First-principles data

r2SCAN predicts that monoclinic Y2Rh3Ir3B4 (P2/m) has a CIELAB lightness L* of 79, a CIELAB red-green coordinate a* of 0.00, a CIELAB b* (+ yellow, − blue) of 7 and a CIE 1976 a,b chroma of 7. r2SCAN+rVV10 predicts that hexagonal La6PtAs2 (P-62m) has a plasma frequency of 1.94 eV, a square root of the mean-square Fermi velocity of 2.35 ×10⁵ m/s, an interconnect figure of merit ρλ of 32.8 ×10⁻¹⁶ Ω m², a min. plasma freq. of 1.77 eV, a largest intraband plasma frequency of 2.25 eV and an electrical resistivity times electron mean free path (ρ·λ) for transport along the best axis of 25.2 ×10⁻¹⁶ Ω m².